DFT results

| Compound | Case | Theory | Remark | Result |
|---|---|---|---|---|
| 3C-SiC | Zn-on-Si substitution, M_tot = 3 μ_B at q = +1, M_tot = 2 μ_B at q = 0 | DD-r²SCAN | such values missed their lab check | vertical optical emission energy, conduction band to defect, charge +1 before capture 1.77 eV; Franck-Condon photoionization energy for electron release from charge 0 2.43 eV; vertical photoluminescence energy for hole capture at charge 0 0.18 eV; vertical excitation energy from the VBM to the defect level, initial charge state +1 0.83 eV |
| monoclinic HfO2 | In-on-Hf substitution complexed with interstitial H, total spin moment of 1 μB in the -1 charge state and 0 μB in the -2 charge state, with a metastable structure in the -1 charge state | DD-r²SCAN | one charge is never the lowest (negative U); the pair isn't bound at some charges; the host also self-traps holes; such values missed their lab check | vertical photoluminescence energy for hole capture at charge -2 1.63 eV; vertical excitation energy from the VBM to the defect level, initial charge state -1 5.65 eV |